Compound; Space group; Case; Method; Near-Fermi-level density of states (DOS, window half-width ≈ 0.2 eV) [states/eV per atom]
orthorhombic Zr₆CN₅; No. 65; (010) slab, film 6.9 angstroms in thickness; PBEsol; 0.253
CuAl₂; -; (101) thin film, thickness t ≈ 10 Å; r²SCAN; 0.363
orthorhombic TiZrSi₄; No. 22; (110) slab, film 6.4 angstroms in thickness; r²SCAN; 0.476
TaNbN2; P-6m2; (11-20) surface, 4.4 Å film; PBEsol; 0.830